Compound & Space group & System & Method & Remark & Energy of formation [eV/atom] & observed \\
\hline
monoclinic ZrNi$_{3}$Ge$_{2}$Si$_{2}$ & Pm, no. 6 & - & GGA-PBEsol & - & -0.44 & - \\
orthorhombic Th$_{4}$N$_{2}$As$_{2}$SO & C222, no. 21 & - & r²SCAN & - & -2.01 & - \\
tetragonal Pt$_{12}$AlSi$_{3}$ & P4/mmm, no. 123 & - & MACE-MPA-0 (machine-learned potential) & - & -0.43 & - \\
orthorhombic CuGaSe$_{2}$ & Ibam, no. 72 & - & r²SCAN+D3(BJ) & - & -0.41 & CuGaSe2 (I-42d): formation enthalpy -316.6 kJ/mol, or -0.8203 eV/atom \\
monoclinic LiFeI$_{4}$ & P2/m, no. 10 & - & rev-vdW-DF2 & - & -0.75 & - \\
Cr2TiTaN4 & Cm & - & r²SCAN & - & -1.15 & - \\
rhombohedral Ag$_{2}$F$_{3}$ & R-3c, no. 167 & initial space group R-3 & GGA-PBEsol & - & -0.99 & - \\
Ni7Cd & Fm-3m & - & PET-OMat-S (machine-learned potential) & - & 0.11 & - \\
tetragonal Ta$_{2}$Rh$_{2}$In & I4/mmm, no. 139 & - & LDA & - & -0.41 & - \\
cubic TaTe$_{2}$ & Pa-3, no. 205 & - & HSE06+D3(BJ) & - & 0.01 & - \\
Ni2RhAl5 & Imm2 & - & GGA-PBEsol & - & -0.51 & - \\
triclinic Ag$_{2}$Zn$_{2}$AlGaSe$_{6}$ & P1, no. 1 & - & optB88-vdW & doubtful: it includes the strain energy of another functional's geometry & -0.57 & - \\
rhombohedral MnAl$_{2}$HfO$_{6}$ & R3, no. 146 & - & r²SCAN & not the ground state & -3.10 & - \\
tetragonal CsK$_{2}$MnSe$_{4}$ & I-42m, no. 121 & - & r²SCAN & - & -0.97 & - \\
Cs2RuF6 & P-3m1, no. 164 & - & SevenNet-l3i5 (machine-learned potential) & - & -2.40 & - \\
monoclinic SrCaSb$_{4}$O$_{8}$ & Cm, no. 8 & - & SCAN+rVV10 & doubtful: it includes the strain energy of another functional's geometry & -2.09 & - \\
trigonal Sn$_{3}$S$_{2}$Se$_{4}$ & P3m1, no. 156 & - & r²SCAN+D3(BJ) & - & -0.48 & - \\
triclinic FeSeSN$_{3}$Cl$_{2}$ & P-1, no. 2 & - & r²SCAN+rVV10 & - & 0.05 & - \\
monoclinic Nb$_{2}$Hf$_{2}$S$_{7}$Te & Pm, no. 6 & - & r²SCAN & doubtful: it includes the strain energy of another functional's geometry & -1.24 & - \\
monoclinic Ta$_{2}$Pd$_{3}$Au$_{4}$ & C2/m, no. 12 & - & r²SCAN-L & doubtful: it includes the strain energy of another functional's geometry & -0.18 & - \\
Cd2SnS3 & C2/c & - & rev-vdW-DF2 & doubtful: it includes the strain energy of another functional's geometry & -0.61 & - \\
trigonal ScTi$_{3}$Bi$_{2}$P$_{2}$ & P3m1, no. 156 & P3m1 ordering, 26% unlike pairs & PET-OMAD-S (machine-learned potential) & doubtful: a label or description may not fit the structure that was computed & -0.91 & - \\
orthorhombic MgLa$_{3}$N & Pmmm, no. 47 & - & SevenNet-0 (machine-learned potential) & - & -0.62 & - \\
tetragonal Co$_{5}$PtNi$_{2}$ & I4/mmm, no. 139 & - & r²SCAN & - & -0.04 & - \\